{"formula": "VSi4C5", "sg": "I-4, tetragonal", "xc": "DFT-PBEsol", "cell volume per atom [Å^3/atom]": 10.6}
{"formula": "LuYMgSnO6", "sg": "R3, rhombohedral", "xc": "DFT-r2SCAN", "magnetic moment per atom [μ_B/atom]": 0.00}
{"formula": "AlTiTaN4", "sg": "P2/m, monoclinic", "xc": "DFT-r2SCAN", "cell volume per atom [Å^3/atom]": 10.7}
{"formula": "InGeSi", "sg": "Cmcm, orthorhombic", "xc": "DFT-r2SCAN", "magnetic moment per atom [μ_B/atom]": 0.00}
{"formula": "Hf5Mo2Co8Al5", "sg": "I4/mmm", "xc": "DFT-r2SCAN", "cell volume per atom [Å^3/atom]": 14.3}
{"formula": "Ra2TiO4", "sg": "Pnma", "xc": "DFT-HSE06", "computed Eg [eV]": 5.32}
{"formula": "Y2NbS5", "sg": "C2/c", "xc": "r2SCAN+rVV10", "formation energy from the elements [eV atom⁻¹]": -1.88}
{"formula": "NiTi6N7", "sg": "R-3, rhombohedral", "xc": "DFT-r2SCAN", "largest site-resolved magnetic moment [μ_B]": 1.45, "magnetization [T]": 0.00, "magnitude of the spin polarisation P at the Fermi energy [%]": 0.00}
{"formula": "MnFe6", "sg": "P-6m2, hexagonal", "case": "(10-12) surface plane", "xc": "DFT-r2SCAN", "E_surf [J/m²]": 2.05}
{"formula": "MnCo2As", "sg": "Fm-3m", "xc": "DFT-r2SCAN", "magnetic moment per atom [μ_B/atom]": 1.50}
{"formula": "Fr2SrCdAt6", "sg": "I4/m", "case": "(100) surface", "xc": "r2SCAN+rVV10", "E_surf [J/m²]": 0.21}
{"formula": "dichromium pentoxide (Cr2O5)", "sg": "Pmmn, orthorhombic", "case": "double counting: following, bands: r2scan, kelvin: 300", "xc": "r2SCAN+DMFT at 300 K", "spectral weight on magnetic ions normalised to the total at the poorer edge of the DMFT energy gap, assigned 0 if there is no gap or a broad band sets it [%]": 0.00}